First-principles data

Calculations on the decomposition of surface-bound SiH4 to surface-bound SiH3 and H on Ru(10-15) with 8.9 coadsorbed O atoms per nm² (simulation cell of 1.35 nm² in the surface plane) with RPBE//rev-vdW-DF2 (remark: the layer rearranges into a higher form than its reference, and a lower one may exist; the search may have missed a lower arrangement of the layer; the saddle is mainly another motion than the bond's breaking) yield a transition-state energy relative to the separately adsorbed products of 0.64 eV and an apparent activation energy relative to the gas-phase reactant of -0.30 eV.
Calculations on the decomposition of surface-bound CH3CH2I to surface-bound CH3CHI and H on Ir(111) with 7.8 coadsorbed Cl atoms per nm² (simulation cell of 1.03 nm² in the surface plane) with RPBE//rev-vdW-DF2 (remark: the barrier may be too high, as the path starts above the reactants' lowest state; the layer rearranges into a higher form than its reference, and a lower one may exist; the search may have missed a lower arrangement of the layer) yield a transition-state energy relative to the separately adsorbed products of 0.72 eV, an apparent activation energy relative to the gas-phase reactant of 2.91 eV and a ΔEa,app (covered − clean), with gas-phase reference states of 2.07 eV.
With RPBE//rev-vdW-DF2, we obtain for the elementary step HI_ad → H_ad + I_ad on the Mo(110) surface in the presence of 4.5 coadsorbed N(CH3)2 per nm² (simulation cell of 1.12 nm² in the surface plane) (remark: the layer rearranges into a higher form than its reference, and a lower one may exist; the saddle is mainly another motion than the bond's breaking) a transition-state energy relative to the separately adsorbed products of 2.51 eV.
Calculations on the reaction Si2H6* → 2 SiH3* on Si-terminated TaSi2(10-12) precovered with 9.2 Cl per nm² (1.53 nm² cell) with RPBE//rev-vdW-DF2 (remark: the surface itself rearranges; the layer rearranges into a higher form than its reference, and a lower one may exist; the layer has a lower arrangement that the search missed; counts from the reactant's rearranged layer; the top may be too high, as its layer is in a higher form than the reactant's; may include a further rebuilding of the surface; the layer is metastable; only an estimate, as no saddle converged) yield a transition-state energy relative to the separately adsorbed products of 0.62 eV.
Calculations on the reaction Si2H6* → SiH3SiH2* + H* on Si-terminated tetragonal WSi2(112) precovered with 16.9 F per nm² (1.24 nm² cell) with RPBE//rev-vdW-DF2 (remark: the surface itself rearranges; the layer rearranges into a lower form than its reference; the layer has a lower arrangement that the search missed; counts from the reactant's rearranged layer; the top may be too high, as its layer is in a higher form than the reactant's; may include a further rebuilding of the surface) yield a transition-state energy relative to the separately adsorbed products of 1.02 eV.